First-principles data

hexagonal titanium diboride by DFT (PBEsol) → wavenumber of the lowest-lying optical phonon at the Brillouin zone centre (negative if imaginary) 526.0 cm^-1
Pb₂SnHfS₆ (Amm2) by MACE-MPA-0 (machine-learned potential) (remark: doubtful: it relaxed to a cell whose proportions differ from the given one's by over 8%) → wavenumber of the lowest-lying optical phonon at the Brillouin zone centre (negative if imaginary) -51.50 cm^-1
cubic SrF2 (Fm-3m), -2% biaxial strain in the (110) plane by DFT (PBEsol) → wavenumber of the lowest-lying optical phonon at the Brillouin zone centre (negative if imaginary) 216.6 cm^-1, ⟨ε_∞⟩ 2.299, n_avg (long-wavelength limit, mean over directions) 1.516 [experiment: unstrained SrF2 (C1, Fm-3m): refractive index 1.442 (at 589 nm); unstrained SrF2 (fluorite, Fm-3m): electronic permittivity 2.08]
InAlSb2 (P-4m2), -1.5% biaxial strain in the (001) plane by MACE-MPA-0 (machine-learned potential) → wavenumber of the lowest-lying optical phonon at the Brillouin zone centre (negative if imaginary) 52.67 cm^-1
ordered Ta₀.₅Nb₀.₅C (P4/mmm) by PET-OMAD-S (machine-learned potential) → wavenumber of the lowest-lying optical phonon at the Brillouin zone centre (negative if imaginary) 132.1 cm^-1
Mg₂In₂O₅ (P6₃/mmc) by DFT (PBE) → wavenumber of the lowest-lying optical phonon at the Brillouin zone centre (negative if imaginary) 37.97 cm^-1, ⟨ε_∞⟩ 4.062, n_avg (long-wavelength limit, mean over directions) 2.015
beta-Bi₂Pd by vdW-DF-C09 → wavenumber of the lowest-lying optical phonon at the Brillouin zone centre (negative if imaginary) 46.07 cm^-1
RhCu₅Al₂ (R-3m) by PET-OMat-S (machine-learned potential) → wavenumber of the lowest-lying optical phonon at the Brillouin zone centre (negative if imaginary) 70.59 cm^-1
TiRu (P4/nmm) by DFT (PBEsol) → wavenumber of the lowest-lying optical phonon at the Brillouin zone centre (negative if imaginary) 95.46 cm^-1
InAlN2 (P3m1) by CHGNet 0.3.0+D3(BJ) (machine-learned potential) → wavenumber of the lowest-lying optical phonon at the Brillouin zone centre (negative if imaginary) 118.1 cm^-1
Si2CGe (I-42d), +2% biaxial strain in the (001) plane, other dimensions held by r2SCAN meta-GGA → wavenumber of the lowest-lying optical phonon at the Brillouin zone centre (negative if imaginary) 164.4 cm^-1
Tl₂CdGeTe₄ (I-42m), uniaxial strain ε = -1% along [001] by PET-MAD-S 1.6 (machine-learned potential) → wavenumber of the lowest-lying optical phonon at the Brillouin zone centre (negative if imaginary) 21.26 cm^-1
BiSbSe₃ (R3m) by PET-OMAD-S+D3(BJ) (machine-learned potential) → wavenumber of the lowest-lying optical phonon at the Brillouin zone centre (negative if imaginary) 51.99 cm^-1
NaCl-type lanthanum antimonide, (001) biaxial strain, ε = +0.5% by r2SCAN meta-GGA → wavenumber of the lowest-lying optical phonon at the Brillouin zone centre (negative if imaginary) 112.5 cm^-1
BaAl₂HfO₆ (P4/mmm), under 20 GPa by PET-MAD-S 1.6 (machine-learned potential) → wavenumber of the lowest-lying optical phonon at the Brillouin zone centre (negative if imaginary) -217.3 cm^-1
NaRbAu2 (Fm-3m) by PET-OMAD-S (machine-learned potential) → wavenumber of the lowest-lying optical phonon at the Brillouin zone centre (negative if imaginary) 28.21 cm^-1